Calculated properties

With DFT (r2SCAN), we obtain for Mg2NiIrAs2 [Ibam] a Mg-site V$_{zz}$ of -1.46 ×10²¹ V/m², a Mg quadrupolar asymmetry parameter η$_Q$ of 0.01, a magnitude of the Mg quadrupole coupling constant of 7.04 MHz, a highest pure quadrupole resonance frequency of magnesium of 2.11 MHz, a Ni-site V$_{zz}$ of -2.27 ×10²¹ V/m² and a Ni quadrupolar asymmetry parameter η$_Q$ of 0.49.

With r2SCAN+rVV10, we obtain for PoO(OH)2 [P212121] a Po-site V$_{zz}$ of -53.1 ×10²¹ V/m² and a Po quadrupolar asymmetry parameter η$_Q$ of 0.21.

With r2SCAN+rVV10, we obtain for BiCa$_3$Te [Cmce, #64] a Bi-site V$_{zz}$ of 16.5 ×10²¹ V/m², a Bi quadrupolar asymmetry parameter η$_Q$ of 0.37, a magnitude of the Bi quadrupole coupling constant of 168 MHz, a highest pure quadrupole resonance frequency of bismuth of 27.7 MHz, a Te-site V$_{zz}$ of 8.77 ×10²¹ V/m² and a Te quadrupolar asymmetry parameter η$_Q$ of 0.05.

Calculations on MnS$_3$O$_9$ [Cc, #9] with r2SCAN+U yield a Mn-site V$_{zz}$ of 7.43 ×10²¹ V/m², a Mn quadrupolar asymmetry parameter η$_Q$ of 0.14, a magnitude of the Mn quadrupole coupling constant of 59.3 MHz and a highest pure quadrupole resonance frequency of manganese of 17.7 MHz.

With DFT (r2SCAN), we obtain for NbV2Ga [P4/mmm] a Nb-site V$_{zz}$ of -6.97 ×10²¹ V/m², a Nb quadrupolar asymmetry parameter η$_Q$ of 0.00, a magnitude of the Nb quadrupole coupling constant of 53.9 MHz, a highest pure quadrupole resonance frequency of niobium of 8.99 MHz, a V-site V$_{zz}$ of 3.80 ×10²¹ V/m² and a V quadrupolar asymmetry parameter η$_Q$ of 0.68.

Calculations on Mg2Pt3O8 [R-3m] with DFT (r2SCAN) yield a Mg-site V$_{zz}$ of -0.55 ×10²¹ V/m², a Mg quadrupolar asymmetry parameter η$_Q$ of 0.00, a magnitude of the Mg quadrupole coupling constant of 2.65 MHz and a highest pure quadrupole resonance frequency of magnesium of 0.794 MHz.

Calculations on Sn$_2$GaBa [P2$_1$/m, #11] with DFT (r2SCAN) yield a Ba-site V$_{zz}$ of 3.01 ×10²¹ V/m², a Ba quadrupolar asymmetry parameter η$_Q$ of 0.61, a magnitude of the Ba quadrupole coupling constant of 17.2 MHz, a highest pure quadrupole resonance frequency of barium of 9.11 MHz, a Ga-site V$_{zz}$ of 4.05 ×10²¹ V/m² and a Ga quadrupolar asymmetry parameter η$_Q$ of 0.05.

Calculations on GaAg$_4$Ca$_5$ [P4/mmm, #123] with DFT (r2SCAN) yield a Ga-site V$_{zz}$ of -4.61 ×10²¹ V/m², a Ga quadrupolar asymmetry parameter η$_Q$ of 0.00, a magnitude of the Ga quadrupole coupling constant of 19.1 MHz and a highest pure quadrupole resonance frequency of gallium of 9.53 MHz.

With r2SCAN+U, we obtain for W$_2$CrCuO$_8$ [C2/c, #15] a Cu-site V$_{zz}$ of -1.00 ×10²¹ V/m², a Cu quadrupolar asymmetry parameter η$_Q$ of 0.12, a magnitude of the Cu quadrupole coupling constant of 5.34 MHz, a highest pure quadrupole resonance frequency of copper of 2.68 MHz, a Cr-site V$_{zz}$ of -0.82 ×10²¹ V/m² and a Cr quadrupolar asymmetry parameter η$_Q$ of 0.37.

Calculations on In3Ga2Sn3 [Immm] with DFT (r2SCAN) yield a Ga-site V$_{zz}$ of -1.44 ×10²¹ V/m², a Ga quadrupolar asymmetry parameter η$_Q$ of 0.74, a magnitude of the Ga quadrupole coupling constant of 5.96 MHz and a highest pure quadrupole resonance frequency of gallium of 3.24 MHz.

Calculations on CaY2Ni4Al2 [C2/m] with DFT (r2SCAN) yield an Al-site V$_{zz}$ of 3.72 ×10²¹ V/m², an Al quadrupolar asymmetry parameter η$_Q$ of 0.22, a magnitude of the Al quadrupole coupling constant of 13.2 MHz and a highest pure quadrupole resonance frequency of aluminum of 3.92 MHz.

Calculations on AgLaCaTeSe$_2$ [Cmcm, #63] with r2SCAN+rVV10 yield a Se-site V$_{zz}$ of 11.7 ×10²¹ V/m² and a Se quadrupolar asymmetry parameter η$_Q$ of 0.17.

Calculations on InMg$_2$SrSi [I4mm, #107] with DFT (r2SCAN) yield a Si-site V$_{zz}$ of 2.08 ×10²¹ V/m² and a Si quadrupolar asymmetry parameter η$_Q$ of 0.00.

Calculations on AuCsS [Cmcm, #63] with r2SCAN+rVV10 yield a Cs-site V$_{zz}$ of -10.7 ×10²¹ V/m², a Cs quadrupolar asymmetry parameter η$_Q$ of 0.77, a magnitude of the Cs quadrupole coupling constant of 0.884 MHz, a highest pure quadrupole resonance frequency of cesium of 0.178 MHz, a S-site V$_{zz}$ of -12.1 ×10²¹ V/m² and a S quadrupolar asymmetry parameter η$_Q$ of 0.23.

Calculations on Hf2InC MAX phase [P63/mmc] with DFT (r2SCAN) yield a Hf-site V$_{zz}$ of 11.3 ×10²¹ V/m², a Hf quadrupolar asymmetry parameter η$_Q$ of 0.00, a magnitude of the Hf quadrupole coupling constant of 924 MHz, a highest pure quadrupole resonance frequency of hafnium of 198 MHz, an In-site V$_{zz}$ of -26.1 ×10²¹ V/m² and an In quadrupolar asymmetry parameter η$_Q$ of 0.00.

With r2SCAN+U+rVV10, we obtain for Mo$_2$KO$_2$Cl$_7$ [C2/c, #15] a K-site V$_{zz}$ of -0.87 ×10²¹ V/m², a K quadrupolar asymmetry parameter η$_Q$ of 0.58, a magnitude of the K quadrupole coupling constant of 1.27 MHz, a highest pure quadrupole resonance frequency of potassium of 0.670 MHz, a Mo-site V$_{zz}$ of 11.7 ×10²¹ V/m² and a Mo quadrupolar asymmetry parameter η$_Q$ of 0.51.

Calculations on Y6GeAs2Se3 [C2/m] with DFT (r2SCAN) yield a Ge-site V$_{zz}$ of 0.69 ×10²¹ V/m², a Ge quadrupolar asymmetry parameter η$_Q$ of 0.56, a magnitude of the Ge quadrupole coupling constant of 3.29 MHz, a highest pure quadrupole resonance frequency of germanium of 0.535 MHz, an As-site V$_{zz}$ of 1.29 ×10²¹ V/m² and an As quadrupolar asymmetry parameter η$_Q$ of 0.23.

With r2SCAN+rVV10, we obtain for tetragonal Mg2KRb2Cl7 [I4/mmm] a Rb-site V$_{zz}$ of -1.08 ×10²¹ V/m², a Rb quadrupolar asymmetry parameter η$_Q$ of 0.00, a magnitude of the Rb quadrupole coupling constant of 3.48 MHz, a highest pure quadrupole resonance frequency of rubidium of 1.74 MHz, a K-site V$_{zz}$ of 0.168 ×10²¹ V/m² and a K quadrupolar asymmetry parameter η$_Q$ of 0.00.

With DFT (r2SCAN), we obtain for AlCu$_2$ [Cmcm, #63] a Cu-site V$_{zz}$ of -1.06 ×10²¹ V/m², a Cu quadrupolar asymmetry parameter η$_Q$ of 0.12, a magnitude of the Cu quadrupole coupling constant of 5.61 MHz, a highest pure quadrupole resonance frequency of copper of 2.81 MHz, an Al-site V$_{zz}$ of -0.41 ×10²¹ V/m² and an Al quadrupolar asymmetry parameter η$_Q$ of 0.27.

Calculations on Ca$_2$SrRb$_3$Cl$_9$ [P$\bar{3}$m1, #164] with r2SCAN+rVV10 yield a Sr-site V$_{zz}$ of -1.30 ×10²¹ V/m², a Sr quadrupolar asymmetry parameter η$_Q$ of 0.00, a magnitude of the Sr quadrupole coupling constant of 9.58 MHz, a highest pure quadrupole resonance frequency of strontium of 1.60 MHz, a Ca-site V$_{zz}$ of 0.115 ×10²¹ V/m² and a Ca quadrupolar asymmetry parameter η$_Q$ of 0.00.

Calculations on NaCr$_2$CmO$_8$ [I$\bar{4}$m2, #119] with DFT (r2SCAN) yield a Na-site V$_{zz}$ of 0.51 ×10²¹ V/m², a Na quadrupolar asymmetry parameter η$_Q$ of 0.00, a magnitude of the Na quadrupole coupling constant of 1.27 MHz and a highest pure quadrupole resonance frequency of sodium of 0.636 MHz.

With r2SCAN+rVV10, we obtain for Ca3BiP [Pm-3m] a Ca-site V$_{zz}$ of -8.12 ×10²¹ V/m², a Ca quadrupolar asymmetry parameter η$_Q$ of 0.00, a magnitude of the Ca quadrupole coupling constant of 8.01 MHz, a highest pure quadrupole resonance frequency of calcium of 1.72 MHz, a Bi-site V$_{zz}$ of 0.00 ×10²¹ V/m² and a P-site V$_{zz}$ of 0.00 ×10²¹ V/m².

Calculations on LiPdCl4 [P-1] with r2SCAN+rVV10 yield a Li-site V$_{zz}$ of 0.034 ×10²¹ V/m², a Li quadrupolar asymmetry parameter η$_Q$ of 0.83, a magnitude of the Li quadrupole coupling constant of 0.033 MHz and a highest pure quadrupole resonance frequency of lithium of 0.018 MHz.

Calculations on FrHTe [Amm2, #38] with r2SCAN+rVV10 yield a H-site V$_{zz}$ of 3.04 ×10²¹ V/m², a H quadrupolar asymmetry parameter η$_Q$ of 0.01, a magnitude of the H quadrupole coupling constant of 0.210 MHz, a highest pure quadrupole resonance frequency of hydrogen of 0.158 MHz, a Te-site V$_{zz}$ of 85.6 ×10²¹ V/m² and a Te quadrupolar asymmetry parameter η$_Q$ of 0.00.

Calculations on Ba2YF8 [C2/m] with DFT (r2SCAN) yield a Ba-site V$_{zz}$ of -8.09 ×10²¹ V/m², a Ba quadrupolar asymmetry parameter η$_Q$ of 0.78, a magnitude of the Ba quadrupole coupling constant of 46.1 MHz, a highest pure quadrupole resonance frequency of barium of 25.3 MHz, an Y-site V$_{zz}$ of 9.92 ×10²¹ V/m² and an Y quadrupolar asymmetry parameter η$_Q$ of 0.34.

Calculations on C$_{13}$H$_{16}$Br$_2$Zr [P$\bar{1}$, #2] with r2SCAN+rVV10 yield a Zr-site V$_{zz}$ of -4.17 ×10²¹ V/m², a Zr quadrupolar asymmetry parameter η$_Q$ of 0.40, a magnitude of the Zr quadrupole coupling constant of 17.8 MHz and a highest pure quadrupole resonance frequency of zirconium of 5.18 MHz.

With r2SCAN+rVV10, we obtain for CH$_3$N$_4$NaO$_2$ [P2$_1$/c, #14] a Na-site V$_{zz}$ of 0.23 ×10²¹ V/m², a Na quadrupolar asymmetry parameter η$_Q$ of 0.79, a magnitude of the Na quadrupole coupling constant of 0.584 MHz, a highest pure quadrupole resonance frequency of sodium of 0.321 MHz, a C-site V$_{zz}$ of 1.66 ×10²¹ V/m² and a C quadrupolar asymmetry parameter η$_Q$ of 0.97.

Calculations on ReK$_2$S$_4$ [P2$_1$/m, #11] with r2SCAN+rVV10 yield a Re-site V$_{zz}$ of -5.08 ×10²¹ V/m², a Re quadrupolar asymmetry parameter η$_Q$ of 0.64, a magnitude of the Re quadrupole coupling constant of 238 MHz and a highest pure quadrupole resonance frequency of rhenium of 66.9 MHz.

With DFT (r2SCAN), we obtain for RhYbSr$_3$O$_6$ [R$\bar{3}$c, #167] a Sr-site V$_{zz}$ of 4.27 ×10²¹ V/m², a Sr quadrupolar asymmetry parameter η$_Q$ of 0.44, a magnitude of the Sr quadrupole coupling constant of 31.5 MHz, a highest pure quadrupole resonance frequency of strontium of 5.17 MHz, a Rh-site V$_{zz}$ of 5.45 ×10²¹ V/m² and a Rh quadrupolar asymmetry parameter η$_Q$ of 0.00.

With DFT (r2SCAN), we obtain for AgAu [I41/amd] an Ag-site V$_{zz}$ of 0.99 ×10²¹ V/m² and an Ag quadrupolar asymmetry parameter η$_Q$ of 0.00.

Calculations on AlY$_2$Ge$_2$ [P4/mbm, #127] with DFT (r2SCAN) yield a Ge-site V$_{zz}$ of -10.8 ×10²¹ V/m², a Ge quadrupolar asymmetry parameter η$_Q$ of 0.40, a magnitude of the Ge quadrupole coupling constant of 51.1 MHz and a highest pure quadrupole resonance frequency of germanium of 8.40 MHz.

Calculations on C$_{10}$H$_8$N$_2$O$_8$ [P2$_1$/c, #14] with r2SCAN+rVV10 yield a N-site V$_{zz}$ of -9.77 ×10²¹ V/m², a N quadrupolar asymmetry parameter η$_Q$ of 0.86, a magnitude of the N quadrupole coupling constant of 4.83 MHz and a highest pure quadrupole resonance frequency of nitrogen of 4.66 MHz.